Simulation summary

one S-for-Si substitution 6.1 Å deep in CoSi2(111) with Si termination by rev-vdW-DF2 => height of S relative to the top atomic plane of the clean surface -6.10 angstrom, off-centre displacement of the sulfur atom 0.01 angstrom, r(S–nearest Co) 2.22 angstrom, Bader charge of the sulfur atom -0.58 e, largest host-lattice atomic displacement u_max 0.10 angstrom